Computed values

transition-state theory on r2SCAN+rVV10 (no better than guessing on published processes) predicts that the initial uptake of RuO4 after the inhibitor benzotriazole (100 Pa; a layer with a one-molecule gap in each cell wherever it stays) on bare Ru(0001) surface relative to amorphous SiO2 with 4.1 OH nm⁻² (at 10 Pa precursor) (remark: this method missed its lab check on sticking probabilities; first steps on ideal surfaces, not a film's selectivity; one patch of a glass that a learned potential made; the limits are for a further step that takes 1 s or no time; the slab has a lower form; this approach missed its lab check on selectivity; uptake on Ru(0001) may be too high; uptake on SiO2 is rough) has a lower bound on log10 of the ratio of uptake rates, Ru(0001) to SiO2, at 150 °C of 11.3, a lower bound on log10 of the ratio of uptake rates, Ru(0001) to SiO2, at 250 °C of 7.1, a lower bound on log10 of the ratio of uptake rates, Ru(0001) to SiO2, at 350 °C of 6.5, an upper limit of the common logarithm of the uptake rate on Ru(0001) divided by that on SiO2, 150 °C of 23.4, an upper limit of the common logarithm of the uptake rate on Ru(0001) divided by that on SiO2, 250 °C of 8.8 and an upper limit of the common logarithm of the uptake rate on Ru(0001) divided by that on SiO2, 350 °C of 10.0.